Simulation summary

TASK predicts that stannite CuZn2InS4 (space group I-42m) has a calculated difference between the minimum direct gap and the fundamental gap with the TASK functional of 0.00 eV.
r2SCAN gives double perovskite LiLa₂RuO₆ a formation energy of -2.7 eV/atom.
HSE06+D3 predicts that Cd₂SeS (space group P3m1) has a formation energy of -0.7 eV/atom.
r2SCAN gives Lu2MoO6 (space group C2/c) a lattice contribution to the thermal conductivity at 300 K, maximized over direction (Boltzmann equation, r2SCAN functional) of 3.18 W/(m·K).
r2SCAN gives intermetallic Sc₁₂MgCo₅ (space group Immm) a mass density of 4.01 g/cc, an energy above the convex hull of competing phases of 48 meV atom⁻¹, an atomization energy per atom of 4.23 eV/atom and an electronic DOS g(E_F) of 0.82 per eV per atom.
HSE06 gives SmZnPO (space group R3̄m) a formation energy of -2.0 eV/atom.
r2SCAN predicts that CuIn₃Sb₂Se₂ (space group P4̄m2) has an average volume per atom of 30 Å3/atom.
r2SCAN gives the barium tin oxide BaSn₃O₄ (space group R3m) a mass density of 5.63 g/cc, an energy above the convex hull of competing phases of 185 meV atom⁻¹ and an atomization energy per atom of 4.57 eV/atom.